First-principles data

crystal  theory  remark  barrier height from the separately adsorbed reactants [eV]
surface reaction CH3C(CH2)C(CH3)CH2O(ads) + O(ads) → CH3C(CH2)C(CH3)CHO(ads) + OH(ads) on Ru(10-15)  optB88-vdW//rev-vdW-DF2  the same calculation in rev-vdW-DF2 missed its lab check  1.83
Langmuir–Hinshelwood step cyclo[C(CH2CH2)CHCHCHCH](a) + O(a) → cyclo[C(CHCH2)CHCHCHCH](a) + OH(a) over Mo(110)  rev-vdW-DF2  this method missed its lab check  1.14